compound & space group & system & functional & remark & result \\
\hline
MgMn2AlGe2 & P4/nmm, no. 129 & - & DFT-r2SCAN & - & shear modulus μ 52 GPa; Young's modulus (Y) 125 GPa \\
Ti3GaC & Cmcm, no. 63 & - & PBEsol+DMFT at 600 K with a fixed double counting, paramagnetic & - & paramagnetic DMFT band gap 0.0 eV; DMFT quasiparticle mass enhancement m*/m_b 1.20; electronic specific heat coefficient γ per formula unit from dynamical mean-field theory 9.8 mJ/(mol K²); maximum root-mean-square z component of the instantaneous local moment in DMFT 1.59 μB; largest dynamically screened local magnetic moment along a single axis in the paramagnetic phase (DMFT) 0.10 μB \\
HfFe4P2 (301) & P42/mnm, no. 136 & - & DFT-r2SCAN & - & surface energy per unit area 2.0 J/m^2 \\
Co2ClF3 & P2/m, no. 10 & - & r2SCAN+U+rVV10 & - & ρ 4.23 g/cm3; energy above the convex hull of competing phases 38 meV per atom \\
1T-CoTe2 & - & - & DFT-r2SCAN & the crystal is unstable & negative of the reaction energy (−ΔE_r) with solid S 0.61 eV per S atom \\
AgOF & P-1 & - & spin-polarised G0W0@HSE06 (with PBEsol+U's spin-orbit coupling added) & - & conduction-band-edge exchange splitting ΔE_ex (G₀W₀/HSE06 + SOC) 0.00 eV \\
Na13Sn4TcO18 & C2 & - & r2SCAN+rVV10 & - & magnetic moment 0.0 μB/atom \\
Li2HgTe2 & I-42d, no. 122 & - & DFT-HSE06 & - & calculated minimum vertical gap between the valence and conduction bands 1.71 eV; calculated E_g (with SOC) 1.44 eV \\
NiFeHTeO6 & P21, no. 4 & - & r2SCAN+U & - & ρ 5.70 g/cm3; energy above the convex hull of competing phases 14 meV per atom \\
Co3Ag3Sb4 & P4/mmm, no. 123 & - & r2SCAN+rVV10 & - & atomic volume 19 Å^3/atom \\
Mg2CoO4 & P4122, no. 91 & - & r2SCAN+U, with HSE06's ε∞ & - & highest optical phonon frequency for q → 0 including the nonanalytic term 747 cm^-1 \\
Sc2Au3P4 & P4/mmm, no. 123 & - & r2SCAN+rVV10 & - & calculated VBM–CBM gap 0.0 eV \\
Li2Zn3P2H2 & P3m1, no. 156 & - & DFT-r2SCAN & - & atomic volume 17 Å^3/atom \\
Ta3Ir3Bi2 & P4/nmm, no. 129 & - & r2SCAN+rVV10 & - & ρ 15.55 g/cm3; energy above the convex hull of competing phases 204 meV per atom; cohesive energy 6.90 eV/atom; electronic density of states at the Fermi level N(E_F) 0.39 per eV per atom \\
MgSb5 & C2/m, no. 12 & - & r2SCAN+rVV10 & - & atomic volume 29 Å^3/atom \\
NbO(PO4) & Cc, no. 9 & (22-1) facet & DFT-r2SCAN & may be polar & surface energy per unit area 1.2 J/m^2 \\
TiW3Mn4 & Im-3m, no. 229 & - & DFT-r2SCAN & - & shear modulus μ 131 GPa; Young's modulus (Y) 340 GPa \\
YPt3In & P-31c, no. 163 & - & DFT-r2SCAN & - & ρ 14.02 g/cm3; energy above the convex hull of competing phases 173 meV per atom; cohesive energy 5.52 eV/atom; electronic density of states at the Fermi level N(E_F) 0.41 per eV per atom \\
SeI2O6 & C2/c, no. 15 & - & DFT-HSE06 & - & calculated VBM–CBM gap 3.0 eV \\
LuCo2Tl & Pmma, no. 51 & - & DFT-PBEsol & - & atomic volume 17 Å^3/atom \\
LiLa4ScTiO10 (001) & P21, no. 4 & - & DFT-r2SCAN & - & ionization energy 4.6 eV \\
Nb5B2N2 (111) & Cmmm, no. 65 & - & DFT-r2SCAN & - & work function φ 3.6 eV \\
Cu2ZrO5 & Cc, no. 9 & - & DFT-r2SCAN & - & ρ 5.77 g/cm3; energy above the convex hull of competing phases 105 meV per atom; cohesive energy 5.15 eV/atom \\
cubic CsGeI3 (210) & - & - & DFT-r2SCAN & perhaps lowered by a distortion & surface energy per unit area 0.1 J/m^2 \\